HSE06 run on Ba4Se3 (R-3m) finished: ΔE_f = -1.93 eV/atom
HSE06 run on TaRh6Al5 (Cmmm) finished: calculated E_g = 0.00 eV
PET-OMat-S (machine-learned potential) run on Ir3B2 (Imma) finished: ΔE_f = -0.21 eV/atom
HSE06 run on Mg8SSe7 (P3m1) finished: calculated E_g = 3.72 eV
r²SCAN run on Ti5Pd (P4/mmm), +1.6% uniaxial strain parallel to [001] finished: mean ε_trans = -0.614 %
r²SCAN run on Y4P3Bi (Cmmm) finished: ΔE_f = -1.63 eV/atom
PBE0 run on Cd3ZnS2Te2 (Pmm2) finished: calculated E_g = 2.18 eV
r²SCAN run on zinc-blende AlP (F-43m) finished: average electron effective mass = 0.32 m_e
MS2 run on Zr3Ru (Pm-3n) finished: reflectivity R(λ = 589 nm) = 67.25 %, 589 nm refractive index = 3.710, imaginary refractive index (589 nm) = 4.810, 193 nm refractive index = 1.373, imaginary refractive index (193 nm) = 2.442
r2SCAN+D3(BJ) run on C5H5I3Zr (P21/m), at 1.5 GPa finished: calculated direct gap E_g,dir = 2.532 eV
MACE-MPA-0 (machine-learned potential) run on Ag4In2SnSb (Pm) (remark: doubtful: it relaxed to a cell whose proportions differ from the given one's by over 8%) finished: Voigt–Reuss–Hill shear modulus = 8.28 GPa, VRH Young's modulus = 23.55 GPa, Poisson's ratio (Hill) = 0.423, longitudinal wave velocity of the polycrystalline aggregate = 2.730 km s⁻¹, transverse acoustic velocity v_T in polycrystalline form = 0.998 km s⁻¹, θ_D from elastic constants = 119.5 K
PET-OMat-S (machine-learned potential) run on WCoNi6 (Fmmm) finished: lowest ω_opt(Γ) (< 0 if imaginary) = 110.5 cm^-1
HSE06+D3 run on N (R-3c), 0.5 GPa (remark: doubtful: the pseudopotential, basis or grid may have caused an error) finished: cell parameter a = 9.174 Å, theoretical density = 1.215 g/cm^3 [experimental value: N2 (solid) at ambient pressure: density = 1.026 g/cm³ (solid nitrogen, cryogenic)]
PBEsol run on In2Ga2SeTe3 (Fmm2) finished: atomic volume = 27.4 A^3/atom
r²SCAN run on CoNiAl2 (Fm-3m) finished: theoretical density = 6.086 g/cm^3, mean nearest-neighbour distance = 2.477 Å, cell parameter a = 5.721 Å, avg. NN distance at the Co site (8 neighbors) = 2.477 Å
r²SCAN run on KNaTlPO4 (I-4) finished: calculated E_g = 4.12 eV
r2SCAN+rVV10 run on MnSeTe (P3m1) finished: net spin moment = 1.02 μB/atom
PBEsol run on TiW2Mo4Al (R3m), +2% uniaxial strain parallel to [0001] finished: density of states N(E) averaged over approximately E_F ± 0.4 eV = 0.839 states/eV per atom, energy difference ΔE with respect to the unstrained lattice = 4.677 meV/atom, σ (uniaxial, tension positive) = 4.988 GPa
SOGGA run on Mn4CoPd15 (P4/mmm), on the lattice of Mn4CoNi15 finished: density of states N(E) averaged over approximately E_F ± 0.4 eV = 0.967 states/eV per atom, spin polarization near the Fermi level = 18.65 %, largest on-site spin moment = 3.104 μB
PBEsol run on Ru2CoNi2Al3 (R3m), +2% uniaxial strain along [1-100] finished: density of states N(E) averaged over approximately E_F ± 0.2 eV = 0.773 states/eV per atom, spin polarization near the Fermi level = -47.71 %, largest on-site spin moment = 1.685 μB, energy difference ΔE with respect to the unstrained lattice = 3.201 meV/atom, σ (uniaxial, tension positive) = 4.006 GPa
r²SCAN run on Ir8Li3ZnGe4 (I4/mmm) finished: density of states N(E) averaged over approximately E_F ± 0.4 eV = 0.209 states/eV per atom, Voigt–Reuss–Hill shear modulus = 91.21 GPa, VRH Young's modulus = 237.7 GPa, elastic modulus C11 = 363.2 GPa, elastic modulus C12 = 152.9 GPa, elastic modulus C13 = 115.2 GPa
r²SCAN run on CuPTe3 (P42/mnm), -2.25% biaxial strain parallel to (001) finished: out-of-plane strain ε_⊥ for the (001) orientation = 2.322 %
r²SCAN run on FeNi7 (P-6m2) finished: atomic volume = 10.7 A^3/atom
v2-sregTM run on CaMg2La (Fm-3m) finished: density of states N(E) averaged over approximately E_F ± 0.2 eV = 0.934 states/eV per atom, mean magnitude of the group velocity on the Fermi surface = 3.519 10⁵ m/s